DFT results

Task: estimate the PBEsol on r²SCAN geometries result for an extra Al atom in amorphous TiO2 (charge +3, Fermi level at mid-gap, mean over cells' lowest sites) (remark: not checked against measurements; a learned potential made the glass).
Answer: solution energy with respect to elemental bulk Al -6.21 eV and solution energy relative to an isolated Al atom -10.02 eV